Calculated properties

* K2TlRuCl6 (P-1), 99Ru Mössbauer spectrum: r²SCAN+rVV10 δIS (Ru, rel. to Ru metal) -0.67 mm/s, electric quadrupole interaction parameter eQV_zz for ruthenium -1.61 mm/s, electric field gradient Vzz at Ru -20.8 ×10²¹ V/m², asymmetry parameter of the electric field gradient at Ru 0.20